r2SCAN meta-GGA run on LiY3Zn2 (space group P-3m1), (10-13) surface (remark: perhaps lowered by a distortion) finished: surface energy per unit area = 1.10 J m⁻²
r2SCAN meta-GGA run on Ti3Nb2Ga3 (space group P63/mcm), (10-10) surface finished: surface energy per unit area = 2.11 J m⁻²